Calculated properties

A neutral Nb-site vacancy in Ta2Nb5Co6 [R-3m, rhombohedral] was studied in r2SCAN, where its change in net spin moment caused by a single vacancy equals 0.34 μ_B.
The (100) surface of ZrOs [Pm-3m, cubic] was studied in r2SCAN, where its γ_surf equals 2.69 J m-2.
Within HSE06, Al53SbN54 [R3, rhombohedral] is found to have a calculated bandgap energy of 3.19 eV.
gray As [R-3m] was studied in optB86b-vdW, where its energy cost of exfoliation per unit area (ΔE_exf) equals 22.7 meV/Å².
LiCu3TiTe4 [P-43m, cubic] was studied in the study of doping limits (r²SCAN+rVV10, against HSE06's band edges), where its upper limit of the Fermi level under n-type doping, measured down from the CBM equals 1.29 eV, its p-type dopability limit above the valence band edge equals -0.06 eV and its doping limit (lesser of n-type and p-type) equals -0.06 eV.
Within r²SCAN+rVV10, the (0001) surface of hexagonal tungsten disilicide (remark: about 0.6 eV more on a face of like energy) is found to have a depth of the conduction band minimum below the vacuum level in semilocal DFT of 3.82 eV and a VBM depth below vacuum (semi-local functional) of 3.94 eV.
Ba3SnN [P4/mmm, tetragonal] was studied in r2SCAN, where its bulk modulus K equals 37 GPa.
Cu24P8TeSe16S15 [P1] was studied in r²SCANh, where its volume equals 19.0 Å³/atom.